| Formula | Symmetry | Case | Functional | Largest lasting moment of a d shell in the paramagnet [μB] | Largest instantaneous moment of a d shell [μB] | Mass enhancement of the quasiparticles |
|---|---|---|---|---|---|---|
| rhombohedral CuPtRh3 | R3m | at 2.5 GPa | PBEsol+DMFT | 0.173 | 1.303 | 1.186 |